Computed values

formula; symmetry; case; theory; result
TiCo2Al2; I4/mmm, No. 139; at 4 GPa; r2SCAN; "density of states within about 0.2 eV of the Fermi level 0.746 states/eV per atom; spin polarisation near the Fermi level -36.60 %; largest spin moment on one atom 1.709 μB"
Fe2Co; I4/mmm, No. 139; at 4 GPa; r2SCAN; "density of states within about 0.2 eV of the Fermi level 0.359 states/eV per atom; mean Fermi velocity 5.924 10⁵ m/s; spin polarisation near the Fermi level -22.16 %; largest spin moment on one atom 2.915 μB"
GdSnN; P4/nmm; -; r2SCAN; "density of states within about 0.2 eV of the Fermi level 0.464 states/eV per atom; spin polarisation near the Fermi level 28.19 %; largest spin moment on one atom 6.877 μB"
Lu2In2S; R-3m, No. 166; with the lattice vectors of Sc2In2S; PBEsol+SOC; density of states within about 0.2 eV of the Fermi level 0.520 states/eV per atom
ZrBiSe; Immm, No. 71; -; r2SCAN+SOC; density of states within about 0.2 eV of the Fermi level 0.194 states/eV per atom
LaPt2In2B; P4/mmm, No. 123; -; r2SCAN; density of states within about 0.2 eV of the Fermi level 0.574 states/eV per atom
La3YSb4; Cmmm, No. 65; -; HSE06; "density of states within about 0.2 eV of the Fermi level 0.078 states/eV per atom; shear modulus (Hill average) 34.49 GPa; Young's modulus (Hill average) 86.27 GPa; Poisson's ratio (Hill average) 0.251; longitudinal speed of sound in a polycrystal 4.108 km/s; transverse speed of sound in a polycrystal 2.370 km/s"
CaAuCuSi2; I-4m2, No. 119; -; PBEsol; "density of states within about 0.2 eV of the Fermi level 0.284 states/eV per atom; shear modulus (Hill average) 51.45 GPa; Young's modulus (Hill average) 132.7 GPa; elastic constant C11 177.2 GPa; elastic constant C12 42.31 GPa; elastic constant C13 80.15 GPa"
Ca2MgPd2; Immm, No. 71; +0.8% (001) biaxial strain; AM05; density of states within about 0.2 eV of the Fermi level 0.422 states/eV per atom
Ca2ZnNi2; Immm, No. 71; -; r2SCAN; density of states within about 0.2 eV of the Fermi level 0.497 states/eV per atom
Hf2TaNbGe2; Immm; +3% shear strain between [001] and [010]; HSEsol+SOC; density of states within about 0.2 eV of the Fermi level 0.344 states/eV per atom
WIrTiAl; F-43m, No. 216; -; HSE06; "density of states within about 0.2 eV of the Fermi level 0.408 states/eV per atom; spin polarisation near the Fermi level -57.22 %; shear modulus (Hill average) 103.6 GPa; Young's modulus (Hill average) 269.5 GPa; elastic constant C11 332.4 GPa; elastic constant C12 172.3 GPa"